glassy InGaZnO4, O atom (bonded to 2 Ga and 1 Zn; 2.78 Å from the defect) at an O vacancy holding two H (charge +2; as one H on metal and a hydroxyl; the missing O was bonded to 2 Ga and 1 Zn; nearest metals Ga at 1.8 Å, Ga at 1.9 Å, Zn at 2.5 Å, Zn at 3.9 Å and Ga at 3.9 Å) | HSE06 on r2SCAN geometries (remark: such values missed their lab check; a learned potential made the glass) | nuclear quadrupole coupling constant C_Q of ¹⁷O: 4.88 MHz